Computed values

## Al2SiTe in C2/m, (001) surface
DFT-r2SCAN results
surface energy: 0.03 J/m2

## LiBaSb in P4/nmm, elements: metals
DFT-r2SCAN results
remark: another defect is cheaper
E_form of the lowest-energy stoichiometric antisite pair: 2.61 eV

## Ca3GeO in Pnma
a fit to the RPA's screening (on r2SCAN's bands) results
range-separation parameter: 1.21 Å⁻¹

## (001)-oriented ZrMoGe surface in Pnma
DFT-r2SCAN results
surface energy: 2.29 J/m2

## (110)-oriented L21 YbAu2In surface
DFT-PBEsol results
surface energy: 0.92 J/m2

## Ti2PtN in Cmcm
r2SCAN, quasi-harmonic to first order results
average linear CTE at room temperature (r2SCAN): 7.5 ×10⁻⁶ K⁻¹
average linear thermal expansion coefficient from 300 to 1000 K calculated with r2SCAN: 8.4 ×10⁻⁶ K⁻¹
average Grüneisen parameter at room temperature (r2SCAN): 1.84
r2SCAN thermal pressure coefficient at room temperature: 5.02 MPa/K

## (111)-oriented Cu2MgSiTe3Se surface in Cm
r2SCAN+rVV10 results
surface energy: 0.55 J/m2

## NdNiGe3 in Cmmm
DFT-r2SCAN results
E_f: -0.63 eV per atom

## (110)-oriented CaCl2-type platinum dioxide surface
DFT-r2SCAN results
surface energy: 1.48 J/m2

## Cs2WO4 in Pnma
DFT-HSE06 results
theoretical minimum direct band gap: 6.56 eV

## (10-10)-oriented Y6FeBi2 surface in P-62m
DFT-r2SCAN results
surface energy: 0.83 J/m2

## (131)-oriented MgZr5N6 surface in C2/m
the study of adsorption in HSE06 (starting from r2SCAN's structures) results
E_ad of H using HSE06: -0.26 eV
E_ad of S using HSE06: -1.40 eV
HSE06 adsorption energy of H relative to that of S: 1.14 eV